Computed values

AM05 run on Ba2LaRuO6 (space group P-1), Lu substituting for Ba, 1 in 6 (remark: not the ground state) finished: net spin moment of the cell = 8 μB
rVV10 run on TiMo₂TaS₈ (titanium molybdenum tantalum sulfide) (space group P-6m2) finished: lattice constant a = 3.289 Å, lattice constant c = 24.59 Å
r2SCAN+SOC run on TiIr₃ intermetallic (space group P6₃/mmc), Nb-for-Ti substitution (Nb_Ti), site fraction 1/6 finished: density of states within about 0.4 eV of the Fermi level = 0.755 states/eV per atom
r²SCAN run on C₂Ge₅Si₅ (space group P1), neutral Li interstitial (Liᵢ), cell size N_atoms = 48 (remark: doubtful: a reported test of magnetic order or of stability may not show what is said of it) finished: largest shift of a host atom = 1.467 Å
r2SCAN+D4 run on SrH2S2 (space group P-3m1), sheet, 4 layers finished: electron affinity = 1.39 eV
PET-MAD-S 1.6 (machine-learned potential) run on CdS₄SeZn₄ (space group I-4m2), (1 0 0) surface plane, thickness t = 3.9 Å finished: surface energy = 0.41 J/m²
GGA-PBEsol run on YCo₂Ge₂ (yttrium cobalt germanide) (space group I4/mmm) finished: formation energy = -0.68 eV per atom
GGA-PBEsol run on Hf5In (space group P4/mmm), (110) surface, 8.8 Å film finished: work function = 4.02 eV